cubic FeNi7 (Fm-3m)
functional: MACE-MPA-0 (machine-learned potential)
lowest ω_opt(Γ) (< 0 if imaginary): 133.8 cm⁻¹

trigonal Ge3SSe2 (P-3m1)
functional: PET-MAD-S 1.6 (machine-learned potential)
lowest ω_opt(Γ) (< 0 if imaginary): -121.3 cm⁻¹

GaB5N4P2 (Amm2)
functional: PET-MAD-S 1.6+D3(BJ) (machine-learned potential)
lowest ω_opt(Γ) (< 0 if imaginary): -82.53 cm⁻¹

In3Sn (Cmmm), -0.75% biaxial strain in the (010) plane
functional: DFT (PBE)
lowest ω_opt(Γ) (< 0 if imaginary): 10.81 cm⁻¹